Formula	Symmetry	System	Theory	Remark	Result	experimental value
langasite-type Ba₃Ga₃Si₂NbO₁₄	-	-	SCAN0	doubtful: the cell isn't fully relaxed	calculated widest band gap in the vicinity of the Fermi level 6.455 eV; calculated E_gap (HOMO-LUMO) 6.455 eV	-
Ge1 Mg2 O6 Si1	P1, no. 1	neutral vacant Mg site (4-fold site), 30-atom cell	PBEsol	doubtful	calculated widest band gap in the vicinity of the Fermi level 0.715 eV	-
As1 Cu1 Li2 S4	I4̄2m, no. 121	substitutional Cl on the S site, 1 in 20	r2SCANh	-	calculated widest band gap in the vicinity of the Fermi level 0.846 eV; calculated E_gap (HOMO-LUMO) 0.846 eV; net μ_spin per cell 1 μB; maximum local spin moment 0.163 μB	-
Pb5 S5 Se1 Sn1	P3m1, no. 156	substitutional Cl on the Se site, 1 in 4	HSE06	-	calculated widest band gap in the vicinity of the Fermi level 0.521 eV; calculated E_gap (HOMO-LUMO) 0.000 eV	-
ordered In₀.₄Ga₀.₆P	C2, no. 5	substitutional Cd on the Ga site (site 2 of 2), 16.7% Cd	HSE06	-	calculated widest band gap in the vicinity of the Fermi level 1.755 eV; calculated E_gap (HOMO-LUMO) 0.000 eV	In0.4Ga0.6P (alloy, F-43m): band gap 1.85 eV (approximate; 30-35 nm film made by In ion implantation of GaP(111) and annealing)
Zr3GeO8	I-42m	Mo substituting for Ge, 1 in 4	TASK	-	calculated widest band gap in the vicinity of the Fermi level 2.329 eV; calculated E_gap (HOMO-LUMO) 2.067 eV	-
Cs2KRhF6	Fm-3m	neutral Cs vacancy, 40-atom cell	vdW-DF2	-	calculated widest band gap in the vicinity of the Fermi level 2.317 eV; calculated E_gap (HOMO-LUMO) 0.000 eV	-
antimonselite (Sb₂Se₃)	-	substitutional Hg on the Sb site (3-fold site), 1 in 16	rev-vdW-DF2	-	calculated widest band gap in the vicinity of the Fermi level 0.662 eV; calculated E_gap (HOMO-LUMO) 0.000 eV	undoped Sb2Se3 (Pnma): band gap 1.2 eV (300 K)
chalcopyrite ZnSnP2	I-42d	W substituting for Sn, 1 in 8	HSE06	-	calculated widest band gap in the vicinity of the Fermi level 0.987 eV; calculated E_gap (HOMO-LUMO) 0.987 eV; net μ_spin per cell 2 μB; maximum local spin moment 1.302 μB	undoped ZnSnP2 (I-42d): band gap 1.66 eV (298 K, direct)
C3 N6 Y2	C2/m, no. 12	-	B3PW91	-	calculated widest band gap in the vicinity of the Fermi level 3.996 eV; calculated E_gap (HOMO-LUMO) 3.996 eV	-
Na2Ge3P3	P-1	-	optB88-vdW	-	calculated widest band gap in the vicinity of the Fermi level 1.174 eV; calculated E_gap (HOMO-LUMO) 1.174 eV	-
CdZnSeTe	Pm	P substituting for Te (next to 1 Cd and 3 Zn), 1 in 8	PBEsol	-	calculated widest band gap in the vicinity of the Fermi level 0.665 eV; calculated E_gap (HOMO-LUMO) 0.000 eV	-
Al1 Cl1 S1	-	neutral vacant Al site in a sheet, 36-atom cell	HSE06	-	calculated widest band gap in the vicinity of the Fermi level 2.745 eV; calculated E_gap (HOMO-LUMO) 2.100 eV; maximum local spin moment 0.702 μB	-
Ba2 Ca1 Sr1 Te4	P2/m, no. 10	-	HSE06	-	calculated widest band gap in the vicinity of the Fermi level 2.273 eV; calculated E_gap (HOMO-LUMO) 2.273 eV	-
Ge1 Si5	P6̄m2, no. 187	neutral Si-on-Ge antisite defect, 48-atom cell	HSE06	-	calculated widest band gap in the vicinity of the Fermi level 0.913 eV; calculated E_gap (HOMO-LUMO) 0.913 eV	-
Co3B2O6	Pnnm	-	HISS	not the ground state	calculated widest band gap in the vicinity of the Fermi level 5.010 eV; calculated E_gap (HOMO-LUMO) 5.010 eV; maximum local spin moment 2.731 μB	-
As5 Ga6 P1	Pmm2, no. 25	substitutional In on the Ga site (site 1 of 4), 1 in 24	r2SCAN+rVV10	-	calculated widest band gap in the vicinity of the Fermi level 1.068 eV; calculated E_gap (HOMO-LUMO) 1.068 eV	-
F3 Sn1	C2/c, no. 15	substitutional Cl on the F site (site 1 of 3), 1 in 36	HSE06	-	calculated widest band gap in the vicinity of the Fermi level 4.077 eV; calculated E_gap (HOMO-LUMO) 4.077 eV	-
Ga1 P1 Se4	P4̄2c, no. 112	substitutional Sn on the Ga site, 1 in 4	DD-RSH-CAM	doubtful	calculated widest band gap in the vicinity of the Fermi level 0.940 eV	-
Ba1 Ni1 O2	Cmcm, no. 63	substitutional In on the Ni site, 1 in 8	HSE06	doubtful	calculated widest band gap in the vicinity of the Fermi level 1.526 eV	-
Sc2 Se3	C2/c, no. 15	-	DD-r2SCANH	-	calculated widest band gap in the vicinity of the Fermi level 1.504 eV; calculated E_gap (HOMO-LUMO) 1.504 eV	Sc2 Se3 (Fddd): band gap 2.13 eV
Cu6 Se8 Sn1 W1	I4̄m2, no. 119	-	B1WC	-	calculated widest band gap in the vicinity of the Fermi level 0.944 eV; calculated E_gap (HOMO-LUMO) 0.944 eV	-
AgZn2GaSe4	I-42m	P substituting for Se, 1 in 16	r2SCAN	-	calculated widest band gap in the vicinity of the Fermi level 1.220 eV; calculated E_gap (HOMO-LUMO) 0.000 eV	-
Bi5 S4 Sb1 Te5	Cm, no. 8	substitutional Ge on the Bi site (site 2 of 5), 20% Ge	r2SCAN+D3(BJ)	-	calculated widest band gap in the vicinity of the Fermi level 0.274 eV; calculated E_gap (HOMO-LUMO) 0.000 eV	-
MgCd2HgS4	Pm	neutral Hg vacancy, 32-atom cell	DD-r2SCANH	-	calculated widest band gap in the vicinity of the Fermi level 1.899 eV; net μ_spin per cell 2 μB; maximum local spin moment 0.293 μB	-
Cd5Zn2Se7	R3m	-	LDA	-	calculated widest band gap in the vicinity of the Fermi level 0.304 eV; calculated E_gap (HOMO-LUMO) 0.304 eV	-
K1 Na1 Rb1 Sb1	F4̄3m, no. 216	neutral vacant Na site, 32-atom cell	EV93	-	calculated widest band gap in the vicinity of the Fermi level 1.149 eV; calculated E_gap (HOMO-LUMO) 0.000 eV	-
O2 Si1	Cc, no. 9	substitutional Br on the O site (site 2 of 4), 1 in 24	r2SCAN	-	calculated widest band gap in the vicinity of the Fermi level 3.379 eV; calculated E_gap (HOMO-LUMO) 1.828 eV	undoped O2 Si1 (phase not stated): band gap 9.0 eV (indirect)
chalcopyrite AgInS₂	-	substitutional As on the Ag site, 1 in 8	HSE06	-	calculated widest band gap in the vicinity of the Fermi level 0.726 eV; calculated E_gap (HOMO-LUMO) 0.607 eV	undoped AgInS2 (chalcopyrite, I-42d): band gap 1.9 eV (direct, at unspecified low temperature, electroreflectance)
O1 Sr1 Te1 Zn1	P2₁, no. 4	-	r2SCAN+D4	-	calculated widest band gap in the vicinity of the Fermi level 2.463 eV; calculated E_gap (HOMO-LUMO) 2.463 eV	-
Al6 As1 N1 P4	Pm, no. 6	substitutional Te on the P site (site 4 of 4), 1 in 8	r2SCAN	-	calculated widest band gap in the vicinity of the Fermi level 0.365 eV; calculated E_gap (HOMO-LUMO) 0.000 eV	-
Pd1 Rb2 Se2	Immm, no. 71	substitutional Cs on the Rb site, 1 in 16	HSE12s	-	calculated widest band gap in the vicinity of the Fermi level 1.835 eV; calculated E_gap (HOMO-LUMO) 1.835 eV	-